Computed values

crystal	symmetry	system	theory	a [Å]	c-axis length [Å]	density [g/cc]	mean nearest-neighbor separation [Å]
HfVSnS6	P3m1, #156	spins ferromagnetic	rev-vdW-DF2	3.540	17.23	4.801	2.503